triclinic AgCd2AlSe4 (space group P1, no. 1), P1 ordered phase, 58% dissimilar pairs / r2SCAN (remark: doubtful) / harmonic mean of the directional hole effective masses 0.473 m0
orthorhombic Pd6CoAl2 (space group Fmmm, no. 69) / r2SCAN (remark: not the ground state) / compression modulus 172 GPa
4H-GeC, -4.5% strain along [0001], no Poisson relaxation / LDA / harmonic mean of the directional hole effective masses 0.410 m0
WPt5 (space group P4/mmm) / WC / D(E) averaged from about 0.2 eV below to about 0.2 eV above EF 1.217 states/eV per atom